Calculated properties

beta-SiC, complex of a phosphorus substitutional on silicon and a hydrogen interstitial defect (P$_{Si}$–H$_{i}$), 3C polytype, charge 0, C3v symmetry, atom: the defect's P, with 1 H and 4 C as neighbours
functional: DFT (r2SCAN)
remark: the defect has a further local mode, which wasn't calculated
single-atom (Einstein) wavenumber (stiffest axis, with all other atoms held): 525 cm-1
single-atom (Einstein) wavenumber (middle axis, with all other atoms held): 523 cm-1
single-atom (Einstein) wavenumber (softest axis, with all other atoms held): 391 cm-1

m-ZrO$_{2}$, complex of a germanium substitutional on zirconium and a strontium substitutional on zirconium (Ge$_{Zr}$–Sr$_{Zr}$), charge -1, spin 1/2, about C1 symmetry, nucleus: O with 3 Zr at 2.05 to 2.18 Å, 2.72 Å from the atom with the most spin
functional: PBEsol on HSE06 geometries
remark: this charge is never the stable one; the sign means little, as η is near 1
quadrupole coupling eQVzz/h of ¹⁷O: -0.51 MHz

polar o-Hf$_{0.5}$Zr$_{0.5}$O$_{2}$ co-doped on the cation sublattice with Sc (9.38%) and V (9.38%), 0 GPa, Hf$_{13}$Zr$_{13}$Sc$_{3}$V$_{3}$O$_{64}$ quasirandom supercell, single configuration, single domain, 1-axis on the long axis, 3-axis on the polarization vector as defined from cubic fluorite
functional: DFT (LDA)
remark: not checked against measurements; uncertain, as one strain is very soft; functionals disagree widely
piezoelectric constant d33: -3.6 pm/V

β-Si$_{3}$N$_{4}$(0001) with surface densities of 6.0 nm⁻² for NH$_{2}$ and 6.0 nm⁻² for NH, band of the wag of NH2 bonded to Hf and N (mixed with the N-N stretch of NH2 bonded to Hf and N; one mode per cell) at the reacting site after the step N-HfCl3* + N2H4 → N-HfCl2(NHNH2)* + HCl (earlier: HfCl4 binds at N-H and loses Cl as HCl), simulation cell of 1.5 nm²
functional: r2SCAN+rVV10
remark: the product may have lower forms
share of the named motion in the band: 48 %

Zr(NMe2)4 adsorbed on Si(111), with one CH3 on each top Si atom, coverage 0.87 per nm², intact
functional: HSE06-D3//r2SCAN+rVV10
remark: not checked against measurements
adsorption energy (negative if bound): -0.61 eV

ZB InP, indium-on-phosphorus antisite defect (In$_{P}$), charge +2, spin 1, about C3v symmetry, nucleus: P with 4 In at 2.54 to 2.55 Å, 8.39 Å from the atom with the most spin, mean of 6 alike
functional: DD-PBE0 on HSE06 geometries
remark: the ground state is unsure; the isotropic part lacks core polarization
isotropic ³¹P hyperfine coupling a: 9.77 MHz
axial ³¹P hyperfine coupling b (A∥ = a + 2b): 2.56 MHz

ligand-exchange reaction SiH$_{2}$Br$_{2}$ + SiH$_{4}$ → SiH$_{3}$Br + SiH$_{3}$Br in the gas phase
functional: PBE0-D3(BJ)//ωB97X-D3(BJ)
remark: not checked against measurements
activation enthalpy at 298 K (from separated reactants, singlet path): 153.8 kJ/mol

Si dangling bond back-bonded to three Si atoms near the HfO$_{2}$/Si(001) interface, 0.7 Å into the Si from interface 2, the lower (001) face of Si against HfO2, total charge 0, reaction: Si-F + H2O → Si-OH + HF
functional: r2SCAN+rVV10
remark: one path at one site in one model; an end point may not be fully relaxed; the path dips below its start; the path dips below its end; not checked against measurements
reaction energy (final less initial state): 0.30 eV

hydroxylated w-ZnO(10$\bar{1}$0) (3.0 terminal OH, 3.0 bridging OH and 3.0 H$_{2}$O per nm²), reaction O-H* + SiH(NMe2)3 → O-SiH(NMe2)2* + HNMe2 (first ligand exchange), surface supercell of 1.34 nm²
functional: RPBE//r2SCAN+rVV10
remark: r2SCAN+rVV10 missed its lab check on barriers; a higher saddle may lie on the way; a lower path may exist; the path ends above the lowest product, and the step's own rise may be far lower
overall barrier (largest rise from any state to a later one, desorption included): 1.91 eV

bare monoclinic HfO2(-111), Zr atom (bonded to 4 N, and to 2 O of the surface) of intact adsorbed Zr(NMe2)4, coverage 0.76 per nm²
functional: PBEsol ΔSCF on r2SCAN+rVV10 geometries
remark: not checked against measurements; less sure for a transition metal in a compound
core-level Zr 3d5/2 binding-energy shift (relative to Zr bonded to 4 N in gaseous Zr(NMe2)4): 0.56 eV

diamond-cubic Ge [Fd$\bar{3}$m, No. 227], complex of boron on a lattice site and sulfur on a lattice site (B$_{Ge}$–S$_{Ge}$), at the measured lattice, charge 0, spin 1/2, about Cs symmetry, nucleus: S with 1 B at 2.01 Å and 2 Ge at 2.46 Å, part of the defect, 2.96 Å from the atom with the most spin
functional: hybrid DFT (HSE06)
remark: the isotropic part lacks core polarization
isotropic ³³S hyperfine coupling a: 107 MHz
axial ³³S hyperfine coupling b (A∥ = a + 2b): 9.34 MHz

amorphous In-Ga-Zn-O (In:Ga:Zn = 1:4:1), Zn atom (bonded to 4 O; 2.98 Å from the defect) at interstitial H (charge -1; as a hydroxyl; nearest metals Ga at 2.4 Å, Zn at 2.5 Å, Ga at 2.8 Å, In at 2.8 Å and Zn at 3.0 Å)
functional: DFT (r2SCAN)
remark: such values missed their lab check; a learned potential made the glass; metals trap two of the electrons, and in HSE06 such forms are almost never as stable as charge +1
quadrupole coupling C_Q of ⁶⁷Zn: -29.8 MHz
field-gradient asymmetry η: 0.76